Calculated properties

AlSiP (R3m), +1.5% biaxial strain in the (11-20) plane by HSE06 -> calculated minimum direct band gap 2.526 eV